Simulation summary

At the HSE06 on r2SCAN geometries level, an In atom (bonded to 5 O at 2.04 to 2.39 Å) in a-InGaZnO4 (cooling rate 270 K/ps) (defect-free quenched configuration #2) (remark: such values missed their lab check, which had only other elements; a learned potential made the glass) shows a ¹¹⁵In quadrupolar coupling constant C_Q of 197 MHz.